Computed values

With r2SCAN, we obtain for Co<sub>7</sub>Ag in No. 187 a density of 9.389 g/cm³, a mean distance to the nearest neighbour of 2.472 Å, a lattice constant a of 5.099 Å, a lattice constant c of 4.088 Å and a mean distance from the Ag site to its 12 nearest neighbours of 2.558 Å. Calculations on K<sub>2</sub>MoF<sub>6</sub> in No. 164 with r2SCAN yield a density of 3.575 g/cm³, a mean distance to the nearest neighbour of 2.139 Å, a lattice constant a of 5.821 Å, a lattice constant c of 4.562 Å and a mean distance from the K site to its 12 nearest neighbours of 2.888 Å. Calculations on UBi<sub>2</sub> in No. 62 with PBEsol yield a density of 12.61 g/cm³, a mean distance to the nearest neighbour of 3.152 Å, a lattice constant a of 7.634 Å, a lattice constant b of 4.321 Å, a lattice constant c of 10.48 Å and a mean distance from the Bi site to its first shell of neighbours of 3.266 Å. As measured, UBi2 (tetragonal, P4/nmm) has a density of 12.38 g/cm³. With PBEsol, we obtain for TlMnF3 in Pm-3m (-2% uniaxial strain along [001]) a density of 7.106 g/cm³, a mean distance to the nearest neighbour of 2.262 Å, a shortest distance from Tl to its first shell of neighbours of 2.955 Å, a longest distance from Tl to its first shell of neighbours of 2.994 Å and a mean transverse strain of 0.660 %. When unstrained TlMnF3 (cubic perovskite, Pm-3m) is measured, the density is 6.79 g/cm³.